[HSE06-D3(BJ)//r2SCAN+rVV10] fluorinated α-Al2O3(0001), with 10.2 F per nm², reaction Al(hfac)* + 2 F* → Al vacancy + AlF2(hfac)(g) at a top Al atom (originally bonded to 3 F and 3 O), in a rebuilt form of the surface, 1.37 nm² cell (remark: not checked against measurements; the starting site has a lower form; the surface has many rebuilt forms, and lower ones may exist): etch product desorption energy = 4.68 eV
[ωB97M-V//r2SCAN+rVV10] (100)-oriented β-ZrF4 surface, reaction Zr(acac)4* → Zr vacancy + Zr(acac)4(g) at a top Zr atom (originally bonded to 6 F), 1.54 nm² cell (remark: not checked against measurements; a state may be metastable; crowded by its periodic images): etch product desorption energy = 4.15 eV
[RPBE//r2SCAN+rVV10] (11-20) surface of α-AlF3, reaction AlCl* + 2 F* → Al vacancy + AlF2Cl(g) at a top Al atom (originally bonded to 5 F), 1.39 nm² cell (remark: not checked against measurements): etch product desorption energy = 2.06 eV
[ωB97M-V//r2SCAN+rVV10] amorphous form of HfF4, reaction HfCl2* + 2 F* → Hf vacancy + HfF2Cl2(g) at a top Hf atom (originally bonded to 6 F), 1.39 nm² cell (remark: not checked against measurements; one site of one small amorphous model): etch product desorption energy = 3.02 eV
[rev-vdW-DF2//r2SCAN+rVV10] chlorinated monoclinic HfO2(-111) surface at a Cl coverage of 9.2 nm⁻², reaction Hf(C2H5)3* + Cl* → Hf vacancy + HfCl(C2H5)3(g) at a top Hf atom (originally bonded to 4 O and 3 Cl), 1.31 nm² cell (remark: not checked against measurements; includes the strain of a crowded layer; may include a rearrangement of the surface): etch product desorption energy = 1.30 eV
[RPBE//r2SCAN+rVV10] (10-14)-oriented NiCl2 surface, reaction Ni(THF)* + 2 Cl* → Ni vacancy + NiCl2(THF)(g) at a top Ni atom (originally bonded to 5 Cl), 1.44 nm² cell (remark: not checked against measurements): etch product desorption energy = 1.13 eV
[rev-vdW-DF2//r2SCAN+rVV10] fluorinated wurtzite ZnO (10-10) surface with an F coverage of 11.9 nm⁻², reaction Zn(CH3)* + F* → Zn vacancy + ZnF(CH3)(g) at a top Zn atom (originally bonded to 4 F and 1 O), 1.34 nm² cell (remark: not checked against measurements; the surface is metastable, as it has a lower form): etch product desorption energy = 1.49 eV
[HSE06-D3(BJ)//r2SCAN+rVV10] β-phase ZrF4(100) with a single added ZrF4 unit, reaction Zr(Me2amd)2* + 2 F* → ZrF2(Me2amd)2(g) (Me2amd = N,N'-dimethylacetamidinate) at the added Zr atom (originally bonded to 6 F), 1.54 nm² cell (remark: not checked against measurements): etch product desorption energy = 2.81 eV
[r2SCAN+rVV10] fluorinated β-Ga2O3(010), with 11.6 F per nm², reaction Ga(CO)2* + 3 F* → Ga vacancy + GaF3(CO)2(g) at a top Ga atom (originally bonded to 3 F and 2 O), 1.37 nm² cell (remark: not checked against measurements; a state may be metastable; the surface is metastable, as it has a lower form): etch product desorption energy = 4.62 eV
[HSE06-D3(BJ)//r2SCAN+rVV10] bare bixbyite In2O3(111) surface, reaction InCl3(PEt3)* + 3 H* (on O) → In vacancy holding 3 H + InCl3(PEt3)(g) at a top In atom (originally bonded to 5 O), 1.78 nm² cell (remark: not checked against measurements; a state may be metastable; the last uptake includes an O atom's return to its site): etch product desorption energy = 2.99 eV